First-principles data

| compound | space group | system | method | result |
|---|---|---|---|---|
| CaGaC3 | P63/mmc | - | r2SCAN | resistivity at 300 K of a square wire 8 nm wide in r2SCAN, with any correction for spin-orbit coupling 21.8 μΩ cm; Drude lifetime of the electrons at 300 K in r2SCAN, with any correction for spin-orbit coupling 27.6 fs; phonon-limited resistivity at 77 K by Ziman's formula in r2SCAN, with any correction for spin-orbit coupling 1.57 μΩ cm; plasma energy in r2SCAN, with any correction for spin-orbit coupling 3.86 eV; rise of the phonon-limited resistivity with temperature at 300 K in r2SCAN, with any correction for spin-orbit coupling 0.446 % per K; ratio of the highest to the lowest resistivity by direction in r2SCAN, with any correction for spin-orbit coupling 11.53 |
| ScZr3N4 | Pm-3m, cubic | - | r2SCAN | resistivity at 300 K of a square wire 8 nm wide in r2SCAN, with any correction for spin-orbit coupling 20.2 μΩ cm; Drude lifetime of the electrons at 300 K in r2SCAN, with any correction for spin-orbit coupling 6.5 fs; phonon-limited resistivity at 77 K by Ziman's formula in r2SCAN, with any correction for spin-orbit coupling 0.96 μΩ cm; plasma energy in r2SCAN, with any correction for spin-orbit coupling 7.72 eV; rise of the phonon-limited resistivity with temperature at 300 K in r2SCAN, with any correction for spin-orbit coupling 0.446 % per K; ratio of the highest to the lowest resistivity by direction in r2SCAN, with any correction for spin-orbit coupling 1.00 |
| rock-salt ZrN | Fm-3m | spin-orbit: if heavy | r2SCAN | resistivity at 300 K of a square wire 8 nm wide in r2SCAN, with any correction for spin-orbit coupling 20.6 μΩ cm |
| MgZr2H6 | P-3m1, trigonal | spin-orbit: if heavy | r2SCAN | resistivity at 300 K of a square wire 8 nm wide in r2SCAN, with any correction for spin-orbit coupling 25.2 μΩ cm |
| Zr2CN | P63/mmc | spin-orbit: if heavy | r2SCAN | resistivity at 300 K of a square wire 8 nm wide in r2SCAN, with any correction for spin-orbit coupling 42.9 μΩ cm |
| Sc3ZrN4 | R-3m, rhombohedral | - | r2SCAN | resistivity at 300 K of a square wire 8 nm wide in r2SCAN, with any correction for spin-orbit coupling 36.8 μΩ cm; Drude lifetime of the electrons at 300 K in r2SCAN, with any correction for spin-orbit coupling 12.7 fs; phonon-limited resistivity at 77 K by Ziman's formula 1.02 μΩ cm; plasma energy in r2SCAN, with any correction for spin-orbit coupling 4.24 eV; rise of the phonon-limited resistivity with temperature at 300 K in r2SCAN, with any correction for spin-orbit coupling 0.488 % per K; ratio of the highest to the lowest resistivity by direction in r2SCAN, with any correction for spin-orbit coupling 1.87 |
| Ti5Ge3 | P6_3/mcm, hexagonal | spin-orbit: if heavy | r2SCAN | resistivity at 300 K of a square wire 8 nm wide in r2SCAN, with any correction for spin-orbit coupling 45.0 μΩ cm |
| Mg7In4 | P-6m2, hexagonal | - | r2SCAN | resistivity at 300 K of a square wire 8 nm wide in r2SCAN, with any correction for spin-orbit coupling 15.5 μΩ cm; Drude lifetime of the electrons at 300 K in r2SCAN, with any correction for spin-orbit coupling 10.3 fs; phonon-limited resistivity at 77 K by Ziman's formula in r2SCAN, with any correction for spin-orbit coupling 3.31 μΩ cm; plasma energy in r2SCAN, with any correction for spin-orbit coupling 5.33 eV; rise of the phonon-limited resistivity with temperature at 300 K in r2SCAN, with any correction for spin-orbit coupling 0.349 % per K; ratio of the highest to the lowest resistivity by direction 3.11 |